Si(111), with one H on each top Si atom, reaction Si-H* + AlMe2(OiPr) → Si-AlMe(OiPr)* + CH4 (ligand exchange on a hydrogen-ended surface), 1.15 nm² cell / HSE06-D3(BJ)//r2SCAN+rVV10 (remark: its k-points omit Γ, so the gap may be too wide) / slab LUMO energy relative to vacuum after the reaction step (any gaseous product removed): -2.99 eV